* amorphous SiBCN with 8% H (modelled as Si28B24N54C8H10), reaction B-N + NH3 → B-NH2 + H-N of one molecule with one B-N bond, at one 1.45 Å bond picked as typical, with the attacked B bonded to 2 N and 1 C, and the leaving N to 1 B and 2 Si at angles of 104° and 116° to the bond: r2SCAN+rVV10 (remark: the glass is a bond-switching model; other bonds change too; this glass's gap and easiest reactions may be those of defects) zero-point correction to the energy of the molecule beside the bond before it reacts (relative to the free gas and the empty glass) 0.16 eV
* amorphous H12Si108 (a-Si:H, 10 at.% H), reaction Si-H + H2O → Si-OH + H2 of one molecule with one Si-H bond, at one 1.5 Å bond picked as typical, with the attacked Si bonded to 2 H and 2 Si, and the leaving H to 1 Si: r2SCAN+rVV10 (remark: a learned potential made the glass; some cells of the glass have a lower form) zero-point correction to the energy of the molecule beside the bond before it reacts (relative to the free gas and the empty glass) 0.07 eV, zero-point correction to the transition-state energy (relative to the free gas and the empty glass) -0.06 eV, zero-point correction to the reaction energy (from the free gas and the empty glass, with the by-product removed to the gas) -0.15 eV
* SiO2 (amorphous, Si:OH = 6:1, model formula Si36O75H6), reaction Si-OH + HCl → Si-Cl + H2O of one molecule with one Si-OH bond, one representative site: d(Si–O) = 1.62 Å, ∠Si–O–H = 114°, attacked Si neighbors 4 O, leaving O neighbors 1 H + 1 Si: r2SCAN+rVV10 (remark: the glass is a bond-switching model) zero-point correction to the energy of the molecule beside the bond before it reacts (relative to the free gas and the empty glass) 0.07 eV, zero-point correction to the reaction energy (from the free gas and the empty glass, with the by-product removed to the gas) 0.04 eV
* amorphous MgSiO3, reaction Mg-O + H2O → Mg-OH + H-O of one molecule with one Mg-O bond, at one 3.04 Å bond picked as typical, with the attacked Mg bonded to 5 O, and the leaving O to 2 Si at angles of 77° and 149° to the bond: r2SCAN+rVV10 (remark: a learned potential made the glass; other bonds change too; counted from a lower form of the glass) zero-point correction to the energy of the molecule beside the bond before it reacts (relative to the free gas and the empty glass) 0.12 eV
* borosilicate glass (BSG) with 4 B atoms per 15 Si atoms (Si30B8O72 cell), reaction B-O + H2O → B-OH + H-O of one molecule with one B-O bond, one typical scissile bond of 1.37 Å, first coordination shell of the attacked B: 3 O, of the leaving O: 1 B and 1 Si subtending 130°: r2SCAN+rVV10 (remark: the glass is a bond-switching model; other bonds change too) zero-point correction to the energy of the molecule beside the bond before it reacts (relative to the free gas and the empty glass) 0.13 eV
* a-GeO2, reaction Ge-O + H2O → Ge-OH + H-O of one molecule with one Ge-O bond, representative scissile bond of 1.75 Å, attacked Ge center 4-fold coordinated by O, departing O 2-fold by Ge with a bond angle of 132°: r2SCAN+rVV10 (remark: a learned potential made the glass; other bonds change too) zero-point correction to the energy of the molecule beside the bond before it reacts (relative to the free gas and the empty glass) 0.11 eV
* hydrogenated amorphous silicon carbonitride (a-SiCN:H, 39 at.% H, Si36N22C28H54 cell), reaction Si-N + HBr → Si-Br + H-N of one molecule with one Si-N bond, for one 1.76 Å Si–N bond chosen for a low-energy transition state, attacked Si bonded to 1 H, 1 N and 2 C, leaving N bonded to 3 Si at 112° and 128° to that bond: r2SCAN+rVV10 (remark: the glass is a bond-switching model; the molecule is no longer intact at the start) zero-point correction to the energy of the molecule beside the bond before it reacts (relative to the free gas and the empty glass) 0.14 eV
* amorphous Zr2Al2O7, reaction Al-O + NH3 → Al-NH2 + H-O of one molecule with one Al-O bond, at one 1.85 Å bond picked for a low transition state, with the attacked Al bonded to 5 O, and the leaving O to 1 Al and 3 Zr at angles of 91°, 101° and 110° to the bond: r2SCAN+rVV10 (remark: a learned potential made the glass) zero-point correction to the energy of the molecule beside the bond before it reacts (relative to the free gas and the empty glass) 0.17 eV
* a-SiN:H with 20 at.% H (Si44N62H26 model), reaction Si-N + H2 → Si-H + H-N of one molecule with one Si-N bond, representative scissile bond of 1.8 Å, attacked Si center 4-fold coordinated by N, departing N 3-fold by Si, angled 113° and 140° from that bond: r2SCAN+rVV10 (remark: the glass is a bond-switching model) zero-point correction to the energy of the molecule beside the bond before it reacts (relative to the free gas and the empty glass) 0.11 eV, zero-point correction to the transition-state energy (relative to the free gas and the empty glass) 0.14 eV, zero-point correction to the reaction energy (from the free gas and the empty glass) 0.29 eV
* a-SiO2, reaction Si-O + H2O → Si-OH + H-O of one molecule with one Si-O bond, breaking one 1.63 Å bond, chosen for its low saddle-point energy, between an attacked Si with 4 O ligands and a leaving O linking 2 Si at an angle of 117°: r2SCAN+rVV10 (remark: a learned potential made the glass) zero-point correction to the energy of the molecule beside the bond before it reacts (relative to the free gas and the empty glass) 0.06 eV
* a-Hf2Si2O5N2, reaction Hf-O + H2O → Hf-OH + H-O of one molecule with one Hf-O bond, at one 1.89 Å bond picked as typical, with the attacked Hf bonded to 3 O and 2 N, and the leaving O to 1 Si and 1 Hf at an angle of 157° to the bond: r2SCAN+rVV10 (remark: a learned potential made the glass) zero-point correction to the energy of the molecule beside the bond before it reacts (relative to the free gas and the empty glass) 0.11 eV
* hydrogenated amorphous silicon carbide (a-SiC:H, 42 at.% H, Si40C44H60 cell), reaction Si-CH3 + NH3 → Si-NH2 + CH4 of one molecule with one Si-CH3 bond, single typical site, bond length 1.89 Å, first shell of target Si: 4 C, of leaving C: 3 H and 1 Si, angles to the bond at C: 104°, 109°, 122°: r2SCAN+rVV10 (remark: the glass is a bond-switching model) zero-point correction to the energy of the molecule beside the bond before it reacts (relative to the free gas and the empty glass) 0.04 eV, zero-point correction to the transition-state energy (relative to the free gas and the empty glass) -0.02 eV, zero-point correction to the reaction energy (from the free gas and the empty glass, with the by-product removed to the gas) -0.01 eV
* organosilicate glass (SiCOH) with two methyl groups to three Si (modelled as Si27C18O45H54), reaction Si-CH3 + HCl → Si-Cl + CH4 of one molecule with one Si-CH3 bond, at one 1.84 Å bond picked as typical, with the attacked Si bonded to 3 O and 1 C, and the leaving C to 3 H and 1 Si at angles of 111°, 111° and 111° to the bond: r2SCAN+rVV10 (remark: the glass is a bond-switching model) zero-point correction to the energy of the molecule beside the bond before it reacts (relative to the free gas and the empty glass) 0.07 eV, zero-point correction to the transition-state energy (relative to the free gas and the empty glass) 0.04 eV, zero-point correction to the reaction energy (from the free gas and the empty glass, with the by-product removed to the gas) 0.08 eV
* amorphous organosilicate dielectric (SiCOH) averaging 0.33 methyl groups per silicon atom (simulated as Si30C10O55H30), reaction Si-O + HF → Si-F + H-O of one molecule with one Si-O bond, representative scissile bond of 1.61 Å, attacked Si center 4-fold coordinated by O, departing O 2-fold by Si with a bond angle of 132°: r2SCAN+rVV10 (remark: the glass is a bond-switching model) zero-point correction to the energy of the molecule beside the bond before it reacts (relative to the free gas and the empty glass) 0.08 eV, zero-point correction to the reaction energy (from the free gas and the empty glass) 0.11 eV
* hydrogenated amorphous silicon carbonitride (a-SiCN:H, 21 at.% H, Si46N32C26H28 cell), reaction Si-C + HF → Si-F + H-C of one molecule with one Si-C bond, at one 1.96 Å Si–C bond selected for a low transition-state energy, attacked Si coordinated by 1 N and 3 C, leaving C by 4 Si at 85°, 110° and 132° to that bond: r2SCAN+rVV10 (remark: the glass is a bond-switching model; this glass's gap and easiest reactions may be those of defects) zero-point correction to the energy of the molecule beside the bond before it reacts (relative to the free gas and the empty glass) 0.06 eV, zero-point correction to the transition-state energy (relative to the free gas and the empty glass) -0.03 eV, zero-point correction to the reaction energy (from the free gas and the empty glass) 0.14 eV
* organosilicate glass (SiCOH) with one methyl group to each Si (modelled as Si22C22O33H66), reaction Si-O + NH3 → Si-NH2 + H-O of one molecule with one Si-O bond, at one 1.63 Å bond picked as typical, with the attacked Si bonded to 3 O and 1 C, and the leaving O to 2 Si at an angle of 133° to the bond: r2SCAN+rVV10 (remark: the glass is a bond-switching model) zero-point correction to the energy of the molecule beside the bond before it reacts (relative to the free gas and the empty glass) 0.07 eV, zero-point correction to the transition-state energy (relative to the free gas and the empty glass) 0.07 eV, zero-point correction to the reaction energy (from the free gas and the empty glass) 0.07 eV
* a-HfO2, reaction Hf-O + NH3 → Hf-NH2 + H-O of one molecule with one Hf-O bond, at one Hf–O–Hf bridge of 113° chosen for a low-energy transition state and product, scissile bond 1.92 Å, 7 O around the attacked Hf, 2 Hf around the leaving O: r2SCAN+rVV10 (remark: a learned potential made the glass; other bonds change too) zero-point correction to the energy of the molecule beside the bond before it reacts (relative to the free gas and the empty glass) 0.16 eV
* hydrogenated silicon-rich silicon nitride (SRN, a-SiN:H, H atomic fraction 13%) represented by Si52N56H16, reaction Si-N + H2 → Si-H + H-N of one molecule with one Si-N bond, single reaction site picked for a low TS: breaking bond 1.85 Å, first shell of attacked Si 4 N, first shell of leaving N 3 Si, angles to the bond at leaving atom 110° and 131°: r2SCAN+rVV10 (remark: the glass is a bond-switching model) zero-point correction to the energy of the molecule beside the bond before it reacts (relative to the free gas and the empty glass) 0.06 eV, zero-point correction to the transition-state energy (relative to the free gas and the empty glass) 0.11 eV, zero-point correction to the reaction energy (from the free gas and the empty glass) 0.29 eV